Relaxed structures from a DFT study of these cases:
- B on Si's site with added H near the interface of SiO2 on Si(001) (model 3)
- B on Si's site near the interface of SiO2 on Si(001) (model 3)

They can include metastable forms and reference structures, such as a clean host or a free molecule. Learned potentials proposed many of the starting structures, and made any amorphous part.

A periodic cell (BH7O69Si132, charge -2), relaxed in r2SCAN:
209
Lattice="10.8886 0 0 0 10.8886 0 0.5359 0.1607 30.0152" pbc="T T T"
O 2.832 8.202 0.13
O 8.338 2.715 0.222
Si 4.428 4.109 0.634
Si 1.679 7.112 0.603
Si 3.948 9.319 0.633
Si 1.321 1.292 0.714
Si 7.275 1.572 0.768
Si 9.449 3.783 0.828
Si 7.483 7.391 0.776
Si 9.174 9.111 0.757
Si 2.844 5.421 1.838
Si 5.603 8.222 1.943
Si 2.858 0.043 1.977
Si 8.352 5.528 1.973
Si 0.126 8.22 1.977
Si 5.711 2.783 2.056
Si 8.329 10.862 2.097
Si 0.064 2.623 2.163
Si 4.262 1.401 3.325
Si 1.514 4.097 3.306
Si 4.247 6.774 3.263
Si 7.015 4.175 3.411
Si 9.745 6.803 3.38
Si 1.488 9.582 3.362
Si 6.869 9.582 3.408
Si 9.659 1.283 3.527
Si 2.888 8.168 4.649
Si 2.894 2.763 4.676
Si 0.197 5.446 4.736
Si 5.586 5.485 4.731
Si 8.312 8.186 4.69
Si 5.568 0.059 4.769
Si 8.329 2.755 4.777
Si 0.182 10.873 4.831
Si 1.557 1.415 6.09
Si 6.95 1.405 6.125
Si 4.237 4.106 6.086
Si 9.722 4.098 6.114
Si 1.551 6.827 6.074
Si 6.962 6.847 6.084
Si 4.217 9.538 6.074
Si 9.663 9.512 6.114
Si 8.329 5.47 7.432
Si 0.162 8.164 7.442
Si 2.889 10.924 7.441
Si 0.205 2.753 7.475
Si 5.594 2.764 7.466
Si 2.895 5.474 7.462
Si 5.607 8.214 7.452
Si 8.325 10.91 7.467
Si 4.254 1.384 8.818
Si 9.711 1.391 8.807
Si 6.972 4.122 8.809
Si 4.258 6.843 8.817
Si 9.695 6.808 8.808
Si 1.512 9.567 8.776
Si 6.958 9.566 8.848
Si 1.554 4.114 8.856
Si 2.885 8.245 10.136
Si 5.622 0.074 10.208
Si 2.944 2.754 10.207
Si 8.357 2.764 10.15
Si 5.613 5.475 10.178
Si 11.051 5.476 10.188
Si 8.322 8.153 10.169
Si 11.057 10.903 10.167
Si 1.56 1.363 11.517
Si 1.534 6.884 11.49
Si 9.674 9.531 11.505
Si 4.242 9.583 11.534
Si 6.979 1.478 11.554
Si 4.325 4.103 11.597
Si 9.675 4.132 11.553
Si 6.99 6.785 11.572
Si 11.06 2.721 12.818
Si 2.906 5.51 12.83
Si 8.292 10.89 12.817
Si 5.587 8.177 12.858
Si 11.012 8.172 12.871
Si 2.925 10.947 12.942
Si 8.229 5.34 13.014
Si 5.809 2.948 13.06
Si 9.651 1.368 14.129
Si 1.533 4.133 14.108
Si 4.357 1.484 14.234
B 7.07 4.161 14.235
Si 1.514 9.501 14.231
Si 6.913 9.557 14.218
Si 4.322 6.755 14.252
Si 9.63 6.823 14.265
Si 3.494 3.437 15.126
Si 8.251 2.845 15.336
Si 5.923 5.43 15.435
Si 11.052 5.419 15.503
Si 11.046 10.932 15.53
Si 2.884 8.103 15.565
Si 8.309 8.279 15.614
Si 5.581 10.929 15.614
O 1.181 1.119 16.286
H 5.361 4.642 16.532
Si 9.976 3.724 16.689
Si 7.234 1.269 16.79
Si 1.696 6.53 16.873
Si 4.04 9.643 16.877
Si 9.417 9.884 16.908
Si 6.883 7.104 17.092
O 8.34 0.17 17.351
Si 0.731 2.216 17.404
Si 3.228 3.883 17.384
O 2.739 5.446 17.533
H 3.102 10.558 17.59
O 2.052 2.932 18.047
H 9.498 4.184 18.011
O 6.622 2.067 18.094
O 0.929 7.282 18.108
O 4.569 3.755 18.315
Si 5.417 8.5 18.324
O 9.858 9.073 18.289
O 10.914 1.304 18.567
Si 6.057 3.381 18.838
O 7.195 4.546 18.829
O 9.441 6.444 18.903
Si 10.481 7.694 18.898
Si 7.834 6.059 19.028
O 6.038 9.73 19.283
O 4.773 7.46 19.463
Si 10.756 1.199 20.151
O 5.792 3.019 20.392
O 10.947 8.056 20.42
O 9.18 1.111 20.564
O 7.663 6.293 20.671
Si 5.61 10.301 20.736
O 0.571 10.714 20.678
O 4.623 0.693 20.772
O 0.546 2.501 20.802
O 3.185 2.829 21.084
Si 4.518 7.578 21.056
Si 4.672 2.243 21.244
Si 10.853 9.37 21.347
O 1.536 4.858 21.42
O 2.991 7.144 21.387
O 4.825 9.106 21.516
O 6.943 10.778 21.51
Si 1.712 3.239 21.618
Si 8.509 0.154 21.686
O 9.282 9.622 21.679
O 5.461 6.607 21.943
Si 6.969 6.059 22.109
Si 2.292 5.996 22.278
O 6.956 4.5 22.591
O 0.762 9.124 22.732
O 5.19 2.445 22.778
O 8.741 0.867 23.114
O 3.443 5.199 23.098
O 1.476 2.78 23.153
O 7.664 6.901 23.326
O 1.328 6.656 23.394
Si 6.187 3.453 23.566
H 1.979 3.203 23.855
Si 0.636 8.023 23.9
O 9.986 7.705 24.194
O 7.211 2.549 24.434
Si 8.077 1.187 24.534
O 5.33 4.326 24.634
Si 3.917 5.093 24.624
Si 8.548 7.182 24.648
O 7.149 10.806 24.973
O 1.309 8.575 25.25
O 2.752 4.197 25.323
O 4.056 6.553 25.294
O 8.72 5.796 25.492
O 9.304 1.431 25.563
O 7.926 8.337 25.619
O 5.415 8.821 25.741
H 2.81 10.538 25.784
Si 6.87 9.528 25.934
O 0.763 2.689 26.189
Si 4.52 7.634 26.408
Si 2.11 9.399 26.386
Si 2.05 3.561 26.631
Si 10.156 2.237 26.666
O 9.357 3.616 26.993
Si 8.98 5.198 26.975
O 3.204 8.356 27.021
O 3.144 2.609 27.341
O 5.327 4.131 27.406
O 6.944 10.129 27.447
O 5.374 6.811 27.522
O 1.078 9.962 27.502
O 1.658 4.785 27.6
O 5.405 1.424 27.72
O 10.209 6.034 27.657
O 7.615 5.392 27.812
O 10.359 1.197 27.898
Si 4.604 2.8 28.009
Si 6.03 5.437 28.091
Si 6.174 0.212 28.496
Si 0.59 5.539 28.552
Si 11.049 10.768 28.569
O 9.951 9.746 29.188
O 1.381 6.742 29.285
O 5.102 10.195 29.3
H 7.738 7.316 29.354
O 7.236 0.922 29.477
O 4.465 3.095 29.594
O 10.906 4.459 29.594
O 5.781 5.351 29.693
O 1.033 0.336 29.842
H 2.38 2.411 29.751

A periodic cell (BH7O69Si132), relaxed in HSE06:
209
Lattice="10.8886 0 0 0 10.8886 0 0.5359 0.1607 30.0152" pbc="T T T"
O 2.843 8.204 0.177
O 8.336 2.728 0.271
Si 4.441 4.13 0.639
Si 1.69 7.113 0.627
Si 1.326 1.294 0.722
Si 3.96 9.324 0.655
Si 7.275 1.577 0.79
Si 7.496 7.402 0.811
Si 9.187 9.125 0.781
Si 9.451 3.794 0.856
Si 2.864 5.433 1.866
Si 2.857 0.046 1.993
Si 8.357 5.539 2.006
Si 0.133 8.227 1.999
Si 5.612 8.231 1.97
Si 5.708 2.794 2.072
Si 8.337 10.872 2.121
Si 0.075 2.63 2.177
Si 4.257 1.411 3.341
Si 1.521 4.106 3.324
Si 4.258 6.788 3.287
Si 7.012 4.188 3.429
Si 9.751 6.815 3.401
Si 1.492 9.592 3.38
Si 6.876 9.594 3.426
Si 9.668 1.298 3.541
Si 2.89 2.769 4.7
Si 0.206 5.459 4.746
Si 2.896 8.183 4.662
Si 8.317 8.2 4.704
Si 5.571 0.076 4.776
Si 8.334 2.771 4.784
Si 5.593 5.503 4.751
Si 0.187 10.887 4.842
Si 1.55 1.422 6.118
Si 6.953 1.423 6.125
Si 4.236 4.124 6.088
Si 9.726 4.117 6.119
Si 1.556 6.843 6.077
Si 6.969 6.866 6.103
Si 9.666 9.532 6.119
Si 4.221 9.556 6.08
Si 8.341 5.489 7.443
Si 0.168 8.182 7.436
Si 2.895 0.041 7.458
Si 8.328 0.044 7.464
Si 0.193 2.775 7.493
Si 5.599 2.784 7.457
Si 2.895 5.492 7.459
Si 5.61 8.24 7.462
Si 4.263 1.41 8.81
Si 9.691 1.411 8.823
Si 6.97 4.14 8.803
Si 9.706 6.842 8.807
Si 4.256 6.859 8.813
Si 1.513 9.564 8.788
Si 6.968 9.596 8.849
Si 1.55 4.146 8.857
Si 5.631 0.112 10.204
Si 2.946 2.779 10.187
Si 8.321 2.784 10.169
Si 5.63 5.51 10.163
Si 11.053 5.511 10.195
Si 2.88 8.226 10.155
Si 8.335 8.187 10.164
Si 11.056 10.919 10.153
Si 1.559 1.391 11.479
Si 9.643 4.179 11.524
Si 4.258 9.596 11.488
Si 9.68 9.567 11.504
Si 6.954 1.501 11.609
Si 4.333 4.132 11.558
Si 7.003 6.817 11.554
Si 1.531 6.881 11.553
Si 11.044 2.764 12.739
Si 5.619 8.232 12.815
Si 8.318 10.925 12.85
Si 2.937 0.072 12.866
Si 2.956 5.514 12.851
Si 11.01 8.229 12.901
Si 8.22 5.38 13.004
Si 5.79 3.015 13.074
Si 9.675 1.464 14.118
Si 1.501 4.125 14.077
Si 4.334 1.451 14.216
Si 4.357 6.85 14.209
Si 1.555 9.583 14.222
Si 6.934 9.579 14.217
B 7.058 4.221 14.251
Si 9.623 6.856 14.254
Si 8.238 2.893 15.336
Si 2.725 2.647 15.435
Si 5.917 5.516 15.418
Si 11.137 0.207 15.495
Si 11.049 5.443 15.474
Si 2.895 8.152 15.538
Si 8.321 8.301 15.627
Si 5.599 10.938 15.62
H 4.95 4.63 16.122
O 1.371 1.514 16.204
Si 9.92 3.813 16.706
Si 7.256 1.293 16.784
Si 1.707 6.553 16.814
Si 4.046 9.663 16.875
Si 9.493 9.95 16.893
Si 6.859 7.101 17.108
O 8.396 0.212 17.306
O 2.809 5.453 17.344
Si 3.189 3.874 17.418
Si 0.68 2.388 17.534
H 3.09 10.597 17.54
H 9.45 4.324 18.006
O 6.653 2.072 18.089
O 0.944 7.222 18.089
O 1.958 3.124 18.227
O 4.604 3.736 18.181
O 9.968 9.106 18.219
Si 5.38 8.504 18.348
O 10.983 1.271 18.542
Si 6.062 3.384 18.817
O 7.187 4.557 18.79
O 9.412 6.518 18.871
Si 10.517 7.711 18.877
Si 7.831 6.06 19.046
O 6.039 9.722 19.264
O 4.742 7.466 19.465
Si 10.792 1.181 20.156
O 5.735 3.061 20.35
O 10.981 8.077 20.382
O 9.216 1.095 20.538
O 4.655 0.704 20.733
O 7.668 6.267 20.67
Si 5.626 10.304 20.727
O 0.614 10.706 20.663
O 0.563 2.505 20.765
O 3.177 2.807 21.087
Si 4.514 7.586 21.073
Si 4.669 2.243 21.239
Si 10.887 9.368 21.345
O 1.552 4.854 21.432
O 2.998 7.139 21.399
O 4.826 9.121 21.497
O 6.978 10.764 21.461
Si 1.712 3.237 21.626
Si 8.536 0.149 21.675
O 9.316 9.625 21.651
O 5.487 6.633 21.931
Si 6.981 6.059 22.128
Si 2.3 5.995 22.302
O 6.939 4.502 22.59
O 0.786 9.113 22.721
O 5.217 2.432 22.75
O 8.742 0.862 23.096
O 1.454 2.76 23.142
O 3.453 5.206 23.113
O 7.694 6.891 23.326
O 1.328 6.66 23.399
Si 6.189 3.442 23.568
H 1.91 3.19 23.87
Si 0.646 8.03 23.911
O 9.994 7.725 24.19
O 7.221 2.539 24.413
Si 8.094 1.185 24.529
O 5.312 4.286 24.635
Si 3.918 5.085 24.643
Si 8.566 7.19 24.66
O 7.173 10.807 24.978
O 1.321 8.597 25.245
O 2.737 4.212 25.334
O 4.093 6.542 25.302
O 9.326 1.45 25.537
O 8.748 5.813 25.507
O 7.933 8.345 25.616
O 5.429 8.821 25.756
H 2.819 10.55 25.813
Si 6.88 9.536 25.945
O 0.776 2.69 26.202
Si 4.535 7.631 26.416
Si 2.119 9.402 26.398
Si 2.056 3.566 26.648
Si 10.166 2.239 26.661
O 9.369 3.618 26.993
Si 8.997 5.201 26.986
O 3.21 8.347 27.013
O 3.162 2.625 27.349
O 5.354 4.132 27.426
O 5.382 6.81 27.535
O 1.084 9.947 27.519
O 6.943 10.145 27.454
O 1.66 4.773 27.633
O 10.223 6.029 27.68
O 5.407 1.433 27.764
O 7.631 5.404 27.819
O 10.355 1.181 27.88
Si 4.614 2.815 28.028
Si 6.049 5.444 28.101
Si 6.184 0.218 28.517
Si 0.599 5.537 28.576
Si 11.055 10.769 28.568
O 9.966 9.755 29.22
O 1.396 6.729 29.321
O 5.126 10.194 29.334
H 7.753 7.312 29.394
O 7.242 0.921 29.509
O 4.456 3.128 29.609
O 10.905 4.477 29.633
O 5.803 5.362 29.706
O 1.034 0.362 29.837
H 2.42 2.417 29.788

A periodic cell (BH7O69Si132, charge -1, net moment 1 μB), relaxed in HSE06:
209
Lattice="10.8886 0 0 0 10.8886 0 0.5359 0.1607 30.0152" pbc="T T T"
O 2.84 8.194 0.171
O 8.335 2.718 0.265
Si 4.437 4.115 0.643
Si 1.687 7.103 0.624
Si 1.324 1.28 0.723
Si 3.954 9.314 0.659
Si 7.275 1.568 0.79
Si 7.494 7.39 0.809
Si 9.184 9.113 0.778
Si 9.448 3.784 0.855
Si 2.861 5.423 1.861
Si 2.854 0.034 1.996
Si 8.354 5.527 2.004
Si 0.132 8.215 1.994
Si 5.61 8.22 1.967
Si 5.708 2.781 2.071
Si 8.336 10.861 2.116
Si 0.075 2.62 2.174
Si 4.26 1.397 3.338
Si 1.522 4.096 3.319
Si 4.256 6.774 3.284
Si 7.012 4.174 3.426
Si 9.752 6.803 3.396
Si 1.49 9.577 3.379
Si 6.876 9.582 3.421
Si 9.668 1.284 3.536
Si 2.897 2.762 4.689
Si 0.207 5.447 4.742
Si 5.593 5.488 4.746
Si 2.895 8.168 4.659
Si 8.318 8.188 4.696
Si 5.573 0.063 4.773
Si 8.335 2.755 4.781
Si 0.186 10.873 4.838
Si 1.557 1.413 6.096
Si 6.955 1.407 6.124
Si 4.24 4.11 6.088
Si 9.729 4.101 6.112
Si 1.558 6.827 6.076
Si 6.971 6.853 6.091
Si 4.223 9.542 6.074
Si 9.666 9.515 6.117
Si 8.341 5.474 7.429
Si 0.168 8.166 7.435
Si 2.896 10.925 7.44
Si 0.207 2.758 7.474
Si 5.602 2.768 7.459
Si 2.899 5.478 7.459
Si 5.613 8.223 7.451
Si 8.329 10.915 7.463
Si 4.261 1.391 8.807
Si 9.713 1.394 8.802
Si 6.98 4.126 8.797
Si 4.262 6.849 8.808
Si 9.704 6.816 8.802
Si 1.514 9.567 8.768
Si 6.965 9.575 8.845
Si 1.556 4.121 8.85
Si 8.357 2.77 10.141
Si 2.887 8.243 10.127
Si 5.627 0.09 10.2
Si 2.947 2.757 10.19
Si 5.63 5.489 10.157
Si 11.057 5.483 10.183
Si 8.332 8.163 10.157
Si 11.061 10.906 10.151
Si 1.562 1.369 11.491
Si 9.67 4.142 11.535
Si 1.536 6.891 11.49
Si 9.681 9.542 11.492
Si 4.244 9.592 11.507
Si 6.988 1.486 11.553
Si 4.339 4.112 11.557
Si 7.002 6.794 11.552
Si 11.056 2.722 12.781
Si 2.939 5.529 12.794
Si 5.6 8.198 12.817
Si 8.307 10.901 12.817
Si 11.016 8.191 12.869
Si 2.92 10.95 12.909
Si 5.835 2.975 13.027
Si 8.232 5.351 12.995
Si 1.523 4.16 14.043
Si 9.663 1.389 14.122
Si 4.386 1.469 14.174
B 7.073 4.188 14.231
Si 4.345 6.798 14.213
Si 9.628 6.832 14.242
Si 1.519 9.525 14.228
Si 6.918 9.559 14.195
Si 3.264 3.195 15.199
Si 8.254 2.86 15.319
Si 5.947 5.492 15.418
Si 11.059 5.427 15.466
Si 2.891 8.112 15.54
Si 11.045 10.951 15.531
Si 8.288 8.261 15.602
Si 5.59 10.932 15.593
O 1.161 1.125 16.332
H 5.102 4.648 16.278
Si 9.98 3.743 16.661
Si 7.24 1.274 16.766
Si 1.694 6.534 16.839
Si 4.045 9.649 16.853
Si 9.406 9.874 16.879
Si 6.865 7.081 17.095
O 8.335 0.162 17.308
Si 0.702 2.232 17.441
Si 3.204 3.875 17.409
O 2.739 5.438 17.476
H 3.101 10.566 17.549
H 9.496 4.255 17.958
O 6.618 2.058 18.066
O 2.025 2.952 18.086
O 0.912 7.261 18.072
O 4.591 3.759 18.243
O 9.857 9.056 18.241
Si 5.387 8.494 18.328
O 10.863 1.35 18.597
Si 6.057 3.366 18.817
O 7.201 4.522 18.799
O 9.424 6.452 18.89
Si 10.478 7.691 18.875
Si 7.834 6.029 19.032
O 6.025 9.713 19.271
O 4.742 7.458 19.455
Si 10.737 1.214 20.184
O 5.759 3.02 20.359
O 10.953 8.071 20.38
O 9.168 1.123 20.604
O 4.626 0.689 20.746
O 7.655 6.255 20.661
Si 5.602 10.292 20.727
O 0.557 10.718 20.663
O 0.544 2.499 20.838
O 3.177 2.817 21.084
Si 4.506 7.575 21.055
Si 4.664 2.232 21.233
Si 10.848 9.369 21.327
O 2.99 7.124 21.387
O 1.538 4.844 21.463
O 4.803 9.107 21.497
O 6.939 10.755 21.492
O 9.275 9.608 21.646
Si 8.499 0.134 21.698
Si 1.716 3.227 21.652
O 5.476 6.626 21.928
Si 6.971 6.053 22.113
Si 2.293 5.996 22.304
O 6.929 4.498 22.593
O 0.751 9.119 22.708
O 5.2 2.427 22.754
O 8.725 0.808 23.138
O 3.448 5.214 23.122
O 1.508 2.749 23.178
O 7.687 6.884 23.319
O 1.33 6.674 23.404
Si 6.176 3.436 23.563
H 1.974 3.197 23.888
Si 0.634 8.042 23.899
O 9.988 7.721 24.203
O 7.211 2.535 24.413
Si 8.069 1.175 24.55
O 5.307 4.279 24.64
Si 3.915 5.081 24.647
Si 8.554 7.186 24.651
O 7.133 10.814 25.014
O 1.313 8.621 25.229
O 2.735 4.205 25.341
O 4.086 6.532 25.317
O 8.737 5.812 25.506
O 9.3 1.444 25.563
O 7.915 8.341 25.607
O 5.411 8.814 25.777
H 2.829 10.552 25.828
Si 6.863 9.525 25.958
O 0.765 2.682 26.211
Si 4.517 7.623 26.43
Si 2.111 9.405 26.394
Si 2.048 3.557 26.649
Si 10.153 2.236 26.672
O 9.362 3.62 26.998
Si 8.989 5.203 26.985
O 3.186 8.336 27.015
O 3.156 2.617 27.35
O 5.351 4.123 27.428
O 1.073 9.952 27.512
O 6.937 10.121 27.473
O 1.653 4.767 27.632
O 5.362 6.802 27.553
O 10.216 6.028 27.678
O 5.403 1.422 27.761
O 7.622 5.407 27.816
O 10.348 1.182 27.894
Si 4.609 2.804 28.027
Si 6.041 5.436 28.106
Si 6.177 0.208 28.522
Si 0.591 5.532 28.575
Si 11.046 10.764 28.572
O 9.959 9.743 29.214
O 1.392 6.723 29.315
O 5.113 10.194 29.338
H 7.752 7.304 29.391
O 7.237 0.917 29.505
O 4.452 3.116 29.608
O 10.898 4.47 29.628
O 5.804 5.346 29.71
O 1.028 0.346 29.842
H 2.415 2.393 29.776

A periodic cell (BH7O69Si132, charge -2), relaxed in HSE06:
209
Lattice="10.8886 0 0 0 10.8886 0 0.5359 0.1607 30.0152" pbc="T T T"
O 2.839 8.192 0.165
O 8.335 2.713 0.26
Si 4.436 4.116 0.644
Si 1.687 7.101 0.627
Si 1.323 1.278 0.728
Si 3.953 9.31 0.66
Si 7.273 1.565 0.791
Si 7.492 7.387 0.812
Si 9.183 9.111 0.781
Si 9.446 3.779 0.858
Si 2.857 5.42 1.863
Si 2.852 0.028 1.999
Si 8.352 5.522 2.007
Si 0.129 8.21 1.997
Si 5.607 8.216 1.97
Si 5.705 2.777 2.07
Si 8.331 10.857 2.118
Si 0.07 2.614 2.178
Si 4.258 1.392 3.339
Si 1.518 4.092 3.321
Si 4.252 6.769 3.288
Si 7.009 4.167 3.429
Si 9.749 6.797 3.4
Si 1.487 9.571 3.384
Si 6.872 9.578 3.426
Si 9.662 1.278 3.542
Si 2.895 2.758 4.69
Si 0.202 5.44 4.748
Si 5.586 5.479 4.749
Si 2.89 8.162 4.667
Si 8.313 8.181 4.702
Si 5.567 0.057 4.78
Si 8.329 2.748 4.788
Si 0.181 10.867 4.844
Si 1.555 1.41 6.097
Si 6.949 1.4 6.134
Si 4.235 4.101 6.098
Si 9.722 4.094 6.12
Si 1.552 6.82 6.086
Si 6.963 6.843 6.095
Si 4.217 9.536 6.083
Si 9.661 9.508 6.124
Si 8.329 5.465 7.437
Si 0.161 8.159 7.446
Si 2.889 10.922 7.445
Si 0.204 2.75 7.479
Si 5.595 2.759 7.472
Si 2.894 5.469 7.47
Si 5.606 8.21 7.457
Si 8.323 10.906 7.473
Si 4.253 1.381 8.82
Si 9.71 1.388 8.808
Si 6.971 4.119 8.811
Si 4.257 6.839 8.82
Si 9.694 6.804 8.809
Si 1.51 9.565 8.774
Si 1.551 4.11 8.861
Si 6.955 9.563 8.851
Si 8.355 2.76 10.147
Si 2.882 8.243 10.13
Si 5.622 0.074 10.207
Si 2.943 2.751 10.207
Si 5.611 5.47 10.178
Si 11.049 5.474 10.187
Si 8.319 8.149 10.166
Si 11.056 10.899 10.162
Si 1.557 1.359 11.509
Si 9.669 4.13 11.546
Si 1.531 6.885 11.482
Si 9.671 9.529 11.495
Si 4.238 9.582 11.524
Si 6.976 1.479 11.55
Si 4.323 4.099 11.596
Si 6.986 6.783 11.566
Si 11.057 2.719 12.802
Si 2.902 5.509 12.816
Si 5.579 8.176 12.843
Si 8.289 10.887 12.804
Si 11.008 8.171 12.859
Si 2.922 10.944 12.931
Si 8.222 5.336 13.004
Si 5.803 2.946 13.056
Si 9.648 1.369 14.109
Si 1.533 4.128 14.087
Si 4.348 1.479 14.222
B 7.064 4.16 14.221
Si 4.317 6.753 14.234
Si 9.622 6.822 14.246
Si 1.509 9.502 14.217
Si 6.907 9.553 14.199
Si 3.531 3.476 15.075
Si 8.246 2.844 15.309
Si 5.914 5.429 15.414
Si 11.053 5.418 15.468
Si 2.881 8.101 15.543
Si 11.034 10.931 15.511
Si 8.295 8.272 15.593
Si 5.578 10.924 15.592
O 1.162 1.101 16.288
H 5.341 4.66 16.516
Si 9.975 3.728 16.65
Si 7.231 1.268 16.763
Si 1.691 6.525 16.846
Si 4.044 9.633 16.855
Si 9.403 9.878 16.872
Si 6.877 7.096 17.077
O 8.335 0.166 17.315
Si 3.231 3.885 17.339
Si 0.725 2.223 17.382
O 2.737 5.445 17.499
H 3.104 10.547 17.563
O 2.057 2.935 17.997
H 9.491 4.205 17.963
O 6.62 2.071 18.062
O 0.914 7.266 18.08
O 9.854 9.061 18.242
O 4.567 3.752 18.278
Si 5.415 8.496 18.314
O 10.901 1.351 18.569
Si 6.05 3.379 18.808
O 7.188 4.542 18.808
O 9.431 6.448 18.898
Si 10.475 7.694 18.868
Si 7.83 6.051 19.018
O 6.022 9.734 19.265
O 4.78 7.465 19.463
Si 10.756 1.227 20.149
O 5.779 3.016 20.361
O 10.947 8.081 20.38
O 9.186 1.143 20.578
O 7.663 6.267 20.663
Si 5.606 10.308 20.716
O 0.566 10.734 20.655
O 4.616 0.695 20.758
O 0.554 2.516 20.811
O 3.186 2.837 21.087
Si 4.532 7.587 21.054
Si 4.671 2.244 21.225
Si 10.848 9.387 21.312
O 1.544 4.866 21.442
O 3.01 7.146 21.389
O 4.83 9.118 21.507
O 6.945 10.791 21.474
Si 1.719 3.248 21.628
O 9.278 9.636 21.641
Si 8.506 0.164 21.672
O 5.484 6.635 21.948
Si 6.982 6.061 22.108
Si 2.3 6.013 22.286
O 6.94 4.508 22.602
O 0.745 9.138 22.701
O 5.199 2.44 22.754
O 8.723 0.843 23.117
O 3.442 5.221 23.117
O 1.488 2.781 23.158
O 7.703 6.89 23.319
O 1.333 6.689 23.386
Si 6.177 3.446 23.559
H 1.966 3.219 23.865
Si 0.641 8.056 23.884
O 10.001 7.732 24.216
O 7.203 2.542 24.422
Si 8.071 1.185 24.534
O 5.305 4.29 24.637
Si 3.913 5.089 24.637
Si 8.565 7.192 24.649
O 7.147 10.813 25
O 1.333 8.632 25.213
O 2.734 4.214 25.337
O 4.082 6.54 25.311
O 9.303 1.449 25.549
O 8.747 5.816 25.506
O 7.921 8.342 25.61
O 5.417 8.817 25.769
H 2.833 10.564 25.839
Si 6.869 9.53 25.949
O 0.768 2.681 26.205
Si 4.522 7.627 26.424
Si 2.115 9.41 26.39
Si 2.05 3.56 26.643
Si 10.155 2.235 26.663
O 9.365 3.62 26.992
Si 8.992 5.202 26.982
O 3.193 8.344 27.012
O 3.157 2.619 27.342
O 5.352 4.122 27.423
O 5.366 6.802 27.543
O 1.067 9.945 27.504
O 6.937 10.129 27.463
O 1.65 4.765 27.63
O 10.217 6.027 27.682
O 5.398 1.421 27.76
O 7.622 5.403 27.81
O 10.347 1.177 27.881
Si 4.609 2.805 28.025
Si 6.041 5.435 28.102
Si 6.176 0.207 28.521
Si 0.592 5.528 28.579
Si 11.046 10.762 28.567
O 9.96 9.745 29.214
O 1.393 6.719 29.315
O 5.116 10.188 29.335
H 7.752 7.302 29.393
O 7.237 0.917 29.5
O 4.451 3.119 29.603
O 10.897 4.464 29.627
O 5.801 5.345 29.704
O 1.036 0.351 29.826
H 2.419 2.397 29.789
